r2SCAN meta-GGA gives In2Al2P3As in P-4m2 a ΔHf of -0.53 eV atom⁻¹.
DFT-LDA predicts that BaMg2Zn2 in I4/mmm (remark: doubtful: it includes the strain energy of another functional's geometry) has a ΔHf of -0.11 eV atom⁻¹.
HSE06 hybrid DFT predicts that YCuSnSeS2 in Cc has a computed VBM–CBM gap of 1.92 eV.
SCAN predicts that NbIr3 in P63/mmc has a ΔHf of -0.76 eV atom⁻¹.
optB88-vdW gives Ga3AlNAs3 in Pm (remark: doubtful: it includes the strain energy of another functional's geometry) a ΔHf of -0.37 eV atom⁻¹.
HSE06 hybrid DFT gives Y4InAl in P-6m2 an average volume per atom of 27.7 A^3/atom.
SCAN gives CoNiGeSi in Pmn21 (remark: doubtful: it includes the strain energy of another functional's geometry) a ΔHf of -0.39 eV atom⁻¹.
r2SCAN meta-GGA predicts that RbHS in Cmcm (+1% biaxial strain in the (001) plane) has a cell parameter a of 5.012 Å, a lattice constant b of 7.278 Å, a c of 8.658 Å, a crystal density of 2.493 g/cm^3, a mean nearest-neighbour distance of 2.008 Å and a smallest first-neighbour distance of sulfur of 1.347 Å.
HSE06 hybrid DFT gives CaGeTe2 in Pm a computed Eg (direct) of 1.342 eV.
r²SCAN+SOC gives CaZnLaAg in P4mm (remark: doubtful) an average Fermi velocity of 3.333 10⁵ m/s.
DFT (PBEsol) predicts that FeCoPt2 in P4/mmm has a DOS within ~0.4 eV of EF of 0.872 states/eV per atom, a near-EF spin polarization of -38.17 %, a highest Γ-point phonon frequency of the simulation cell of 257.8 1/cm and a highest spin magnetic moment among all atomic sites of 3.025 μB.
r2SCAN meta-GGA predicts that Sc2Ti4O11 in C2/m (remark: without LO-TO splitting) has a highest-frequency Γ mode without LO–TO splitting of 941 1/cm.
r2SCAN meta-GGA predicts that BaPtGe3 in I4mm has a phonon resistivity ρph perpendicular to c at T = 300 K of 18.59 micro-ohm cm, a c-axis ρe-ph at 300 K of 28.09 micro-ohm cm, an electron-phonon coupling constant λ of 0.406 and a mean free path of electrons at 300 K of 9.118 nm.
DFT (PBEsol) predicts that RuPSe in P21/c (+0.75% biaxial strain in the (001) plane) has an energy difference ΔE with respect to the unstrained lattice of 2.273 meV/atom and a ⟨σ∥⟩ (tension positive) of 2.987 GPa.
PBEsol+DMFT gives BaRhSiO6 in P312 a largest persistent d-electron local moment in the paramagnet of 0.733 μB, a largest instantaneous d-shell magnetic moment of 1.666 μB and a mass enhancement m*/m of 1.466.
HSE06 hybrid DFT gives CoGaS in Pmn21 (on the lattice of IrGaS) (remark: doubtful) a computed Eg (direct) of 0.533 eV.
HSE06 hybrid DFT predicts that ZrScRh10 in C2/m (-1.5% uniaxial strain along [100]) has a DOS within ~0.4 eV of EF of 0.753 states/eV per atom, an energy difference ΔE with respect to the unstrained lattice of 2.325 meV/atom and a uniaxial stress (+ tensile, − compressive) of -3.317 GPa.
PET-OMAD-S (machine-learned potential) gives Na4CaSb2 in R-3m (remark: without LO-TO splitting) a highest-frequency Γ mode without LO–TO splitting of 216 1/cm.
SCAN+rVV10 gives Pb2NbO4 in I4/mmm a ΔHf of -1.88 eV atom⁻¹.
r2SCAN meta-GGA predicts that FeCuP in P4/nmm has a crystal density of 7.005 g/cm^3, a mean nearest-neighbour distance of 2.219 Å, a cell parameter a of 3.620 Å, a c of 5.439 Å and an average distance from the Cu site to its first coordination shell of 2.255 Å.
HSEsol+SOC predicts that Cu4SnPbSe6 in Cm has an average volume per atom of 23.1 A^3/atom.
OFR2 gives Zn2SnSe4 in I-4 (at 3 GPa) an average volume per atom of 23.4 A^3/atom.
DFT-LDA predicts that Ga3AlN2P2 in P3m1 (on the lattice of Ga3AlN2As2) has a DOS within ~0.2 eV of EF of 0.083 states/eV per atom.
r2SCAN meta-GGA gives Hg3S2Se in Cmc21 a softest optical mode frequency at q = 0 (negative if unstable) of 20.17 1/cm.
HSE06 hybrid DFT predicts that ZnLaPtAu in R3m (remark: doubtful: it includes the strain energy of another functional's geometry) has a ΔHf of -0.86 eV atom⁻¹.
HSE06 hybrid DFT gives Rb2MnPbS4 in I-42m (remark: not the ground state) a computed VBM–CBM gap of 2.13 eV.
HSE06 hybrid DFT predicts that Cu2ZnSnS2Te2 in Fmm2 (at 2 GPa) has an average volume per atom of 23.6 A^3/atom.
HSE06 hybrid DFT gives Ta3Ir in Pm-3n a ν_VRH of 0.268, a polycrystalline longitudinal elastic wave velocity vl of 5.042 km/s, a speed of sound (shear waves, polycrystal) of 2.837 km/s and an elastic-constant Debye temperature TD of 366.1 K.
r2SCAN meta-GGA predicts that Sr2Ag2Al in Immm has a ΔHf of -0.29 eV atom⁻¹.
DFT (PBEsol) gives Ti4InO2S in P-6m2 (remark: doubtful: the average over energy may be far from the value at the Fermi level itself, and can even change the other way) a DOS within ~0.2 eV of EF of 0.637 states/eV per atom.
r2SCAN meta-GGA predicts that YCo3B2 in P6/mmm (at 15 GPa) (remark: without LO-TO splitting) has a highest-frequency Γ mode without LO–TO splitting of 674 1/cm.
HSE06 hybrid DFT gives CdS in P63mc a computed VBM–CBM gap of 2.16 eV. Experimentally, CdS (phase not stated) has a band gap of 2.42 eV (direct, bulk).